Simulation summary

formula & functional & remark & log10 k$_{fwd}$ (s⁻¹ per site, unit coverages) at 200 °C & log10 k$_{fwd}$ (s⁻¹ per site, unit coverages) at 300 °C & log10 k$_{fwd}$ (s⁻¹ per site, unit coverages) at 400 °C & log10 of the reverse reaction rate per site in s⁻¹ at unit coverages and 300 °C \\
\hline
the reaction Al(CH3)2* + RuCl2(CO)3* → Al(CH3)2Cl* + RuCl(CO)3* on Ru(0001) & harmonic transition-state theory on rev-vdW-DF2 & this method missed its lab check on barriers; only an estimate, as no saddle converged & 10.0 & 10.2 & 10.4 & 8.9 \\